We ran PBE+D3(BJ) on B2NP (Amm2) and found that its longest P–X distance (X = first-shell neighbor) is 2.012 Å.